DFT results

formula  space group  system  theory  formation energy of interstitial H⁺ at the valence-band top, from H2 gas, by DD-RSH-CAM [eV]
orthorhombic LiSbO3  Pnna  interstitial H (H(i))  the study of a defect in DD-RSH-CAM (with r²SCAN+rVV10's lattice and size correction)  -3.91
cubic ordered AlSb0.75As0.25  P-43m  interstitial H (H(i))  the study of a defect in DD-RSH-CAM (with r²SCAN+rVV10's lattice and size correction)  1.05
triclinic InSb3O6(PO4)2  P1  interstitial H (H(i))  the study of a defect in DD-RSH-CAM (with r²SCAN+rVV10's lattice and size correction)  -4.05
monoclinic Hf5Sn7O24  P2  interstitial H (H(i))  the study of a defect in DD-RSH-CAM (with r²SCAN+rVV10's lattice and size correction)  -3.43